First-principles data

| crystal | space group | case | theory | remark | result |
|---|---|---|---|---|---|
| the reaction CH3CH2C(O)CHCCHCHCH* + O* → CH3CHC(O)CHCCHCHCH* + OH* on Ru(0001) | - | - | optB88-vdW//rev-vdW-DF2 | not checked against measurements | energy of reaction with all species adsorbed separately 0.19 eV |
| monoclinic (P21/c) Hf0.5Zr0.5O2 with Gd on 3.12% of the cation sites, Ga on 3.12% of the cation sites and compensating vacancies on 1.56% of the O sites | - | stress-free, one quasi-random Hf15Zr15GdGaO63 cell | r²SCAN+rVV10 | - | cell angle beta 99.2 degrees; volume per cation site 34.76 Å³ |
| gaseous GaMeBr | - | name: bromo(methyl)gallium | ωB97M-V//ωB97X-D3(BJ) | - | Ga 4s character of the excess-electron orbital in the relaxed anion 32 %; Ga 4p character of the excess-electron orbital in the relaxed anion 25 %; C 2p character of the excess-electron orbital in the relaxed anion 20 %; Br 4p character of the excess-electron orbital in the relaxed anion 10 %; fraction of the relaxed anion's excess-electron orbital outside the occupied free-atom shells 6 %; r_rms (added-electron orbital, anion at its optimized geometry) 2.1 Å |
| hydroxylated α-cristobalite SiO2(101) (single silanols, 4.9 OH/nm²) | - | C atom (in a molecule with no bond to the surface; bonded to 4 C; one of 2 alike) of intact adsorbed 2,2,6,6-tetramethyl-3,5-heptanedione (enol), 0.61 nm⁻² coverage | PBEsol ΔSCF on r²SCAN+rVV10 geometries | not checked against measurements | core-level C 1s binding-energy shift (relative to C bonded to 4 C in gaseous Hthd, 1.53, 1.53, 1.54 and 1.54 Å from its heavy neighbours) 0.28 eV |
| a free-standing (100) film of 6 cation layers cut from non-polar orthorhombic (Pbcn) HfO2 | - | indexed on a 4.9 × 5.7 × 5.2 Å cell, at -3% biaxial strain, bare | HSE06 on r²SCAN+rVV10 geometries | not checked against measurements; the film left that phase as it relaxed, and what it became depends on the search; the k-mesh can miss a band edge | ionization energy averaged over both surfaces 8.37 eV; electron affinity χ (two-surface average) 3.13 eV; calculated energy band gap (counting any surface states) 5.24 eV |
| C | Fd-3m | Y on C's site | r²SCAN with HSE06 band edges | this method missed its lab check | minimum stable charge state -1 e |
| a free-standing (001) film of 6 cation layers cut from polar orthorhombic (Pca21) Hf0.5Zr0.5O2 | - | polar axis c, Hf and Zr in alternate planes, 1×2 cell, with 2 × (OH⁻ added on the positive face and H⁺ added on the negative face), doped with 2 La for Hf and 1 O vacancy per 53 Å² cell, dopants in the outermost cation layer at the polarization's negative face | r²SCAN+rVV10 | not checked against measurements; sensitive to the arrangement of H; the k-mesh can miss a band edge | ionization energy I at the face with positive polarization charge 6.58 eV; VBM depth below the vacuum level of the negative polar face 5.27 eV; E_ea (positively polarised face) 2.65 eV; EA (negative polar face) 1.34 eV; calculated energy band gap (counting any surface states) 3.93 eV |
| reaction of the silicon oxynitride model cluster Si(NHSiH3)(OSiH3)(OH)-OSiH3 with HF in water to break the Si–O bond | - | 3 additional explicit water molecules, 1 M etchant, associative mechanism | r²SCAN-D4/SMD//B3LYP-D4 | this method missed its lab check; the change with temperature is unreliable | log10 of the reaction rate per bond in 1/s from the Eyring equation at 80 °C with 1 M etchant 3.8 |
| F on O's site in amorphous InGaZnO4 | - | charge -1, as a fluoride ion, with two electrons trapped near it, with F bonded to Zn at 2.06 Å, In at 2.29 Å, In at 2.59 Å | r2SCAN | a learned potential made the glass; the ion has left its site, so it's more like an interstitial near a neutral vacancy | highest harmonic LVM wavenumber of the defect in a rigid host 339 cm-1; q_Bader of that F -0.83 e |
| amorphous ternary oxide containing indium and gallium in a mole ratio of 3 to 1 | - | In atom (neighbours O at 2.12, 2.28, 2.28, 2.33 and 2.42 Å; nearest metal Ga at 2.97 Å; 2.02 Å from the defect) with the most spin in its sphere at an O vacancy (charge +1; the missing O was bonded to 4 In; nearest metals In at 2.0 Å, In at 2.2 Å, In at 2.3 Å, In at 3.0 Å and Ga at 3.2 Å) | LAK on r²SCAN geometries | not checked against measurements; a learned potential made the glass; it may ionize in a larger cell; the isotropic part lacks core polarization; this form is never the stable one in HSE06 | isotropic hyperfine constant A_iso of ¹¹⁵In 5667 MHz; smallest-magnitude eigenvalue of the In-115 hyperfine matrix 5592 MHz; principal ¹¹⁵In hyperfine coupling constant of intermediate magnitude 5594 MHz; ¹¹⁵In hyperfine interaction along the principal axis of strongest coupling 5815 MHz |
| stack of two antiparallel ZrSe2 monolayers slipping from the AbC AcB to the AbC BaC stacking sequence | - | ε_xx = ε_yy = -2%, atomic planes listed from the bottom, A/B/C for anions and a/b/c for cations | rev-vdW-DF2 | not checked against measurements; rough, as the gap is nearly or fully closed; sensitive to the choice of valence shells | shear domain-wall energy per unit length in the FK model 0.629 eV/nm; formation energy of a tensile domain wall within the FK model 1.009 eV/nm; width of a tensile stacking boundary according to the Frenkel-Kontorova model 7.07 nm |
| reaction Mo(N(CH3)2)2(NH)* + H* → Mo(N(CH3)2)(NH)* + HN(CH3)2* on Mo/N-terminated β-Mo2N(001) | - | - | harmonic transition-state theory on optB88-vdW//rev-vdW-DF2 | the same calculation in rev-vdW-DF2 missed its lab check on barriers; the saddle is only one stage's, and another may be higher; DFT didn't follow the whole path | base-10 logarithm of the per-site forward rate constant in s⁻¹ at 200 °C and unit coverages -5.0; base-10 logarithm of the per-site forward rate constant in s⁻¹ at 300 °C and unit coverages -1.6; base-10 logarithm of the per-site forward rate constant in s⁻¹ at 400 °C and unit coverages 0.8; log10 k_b (s⁻¹ per site, unit coverages) at 300 °C -0.6 |